First-principles data

Formula & Symmetry & Case & Method & Remark & Result \\
\hline
vanadium(IV) oxyfluoride (VOF$_{2}$) & P2$_{1}$/c, monoclinic & $\mathrm{N_{O}}$, site fraction 1/8 & hybrid DFT (HSE06) & - & theoretical gap between filled and empty levels 3.146 eV; net spin moment of the cell 7 μB; largest spin moment on one atom 0.812 μB \\
Cd3Hg3S4Te2 & P3m1 & I substituting for Te (site 1 of 2), 1 in 6 & hybrid DFT (HSE06) & - & theoretical gap between filled and empty levels 0.000 eV \\
In$_{3}$Al$_{4}$As$_{7}$ & Cm, monoclinic & $\mathrm{V_{As}}$ (q = 0) (site 5 of 7), supercell size: 42 atoms & hybrid DFT (HSE06) & - & theoretical gap between filled and empty levels 0.000 eV \\
ordered GaP$_{0.25}$As$_{0.5}$Sb$_{0.25}$ & Amm2, orthorhombic & $\mathrm{V_{Ga}}$ (q = 0) (next to 2 As, 1 P and 1 Sb), supercell size: 32 atoms & DFT (LDA) & - & theoretical gap between filled and empty levels 0.000 eV \\
CaPdF$_{4}$ & I4/mcm, tetragonal & $\mathrm{Bi_{Ca}}$, site fraction 1/4 & r2SCAN0 & - & theoretical gap between filled and empty levels 0.032 eV; net spin moment of the cell 1 μB; largest spin moment on one atom 0.432 μB \\
ordered Sn$_{0.5}$Ge$_{0.0625}$Si$_{0.4375}$ & P-4, tetragonal & $\mathrm{V_{Sn}}$ (q = 0) (site 4 of 4), supercell size: 32 atoms & hybrid DFT (HSE06) & - & theoretical gap between filled and empty levels 0.000 eV \\
double perovskite Cs2NaSbCl6 & - & neutral Li interstitial, 30-atom cell & DFT (r2SCAN) & - & theoretical gap between filled and empty levels 1.380 eV \\
ordered CdSnP$_{0.5}$Sb$_{1.5}$ & C2, monoclinic & - & DFT (LDA) & doubtful: the k-points may have missed a band edge, or a crossing of bands & theoretical gap between filled and empty levels 0.093 eV \\
Ba$_{2}$CuBiO$_{6}$ & I4/mmm, tetragonal & $\mathrm{V_{Cu}}$ (q = 0), supercell size: 40 atoms & hybrid DFT (HSE06) & - & theoretical gap between filled and empty levels 0.000 eV; net spin moment of the cell 3 μB; largest spin moment on one atom 0.329 μB \\
HfVF$_{6}$ & Fm-3m, cubic & $\mathrm{Cl_{F}}$, doped with 16.7% chlorine & optB88-vdW & - & theoretical gap between filled and empty levels 1.186 eV \\
Pb3Sn3SSe5 & P3m1 & In substituting for Sn (site 2 of 3), 1 in 12 & hybrid DFT (HSE06) & - & theoretical gap between filled and empty levels 0.000 eV \\
KLi$_{6}$BiO$_{6}$ & R-3m, rhombohedral & - & hybrid DFT (HSE06) & - & theoretical gap between filled and empty levels 3.188 eV \\
ordered Cd$_{0.25}$Hg$_{0.75}$S$_{0.5}$Te$_{0.5}$ & R3m, rhombohedral & - & DFT (r2SCAN) & - & theoretical gap between filled and empty levels 0.000 eV \\
ordered Sn$_{0.4}$Ge$_{0.3}$Si$_{0.3}$ & Cm, monoclinic & - & DFT (r2SCAN) & - & theoretical gap between filled and empty levels 0.000 eV \\
AuTlS$_{2}$ & P4/mbm, tetragonal & $\mathrm{Sn_{Tl}}$, site fraction 1/8 & SCAN+rVV10 & - & theoretical gap between filled and empty levels 0.000 eV \\
Mg$_{3}$MoN$_{3}$ & Cmcm, orthorhombic & - & hybrid DFT (HSE06) & - & theoretical gap between filled and empty levels 0.000 eV \\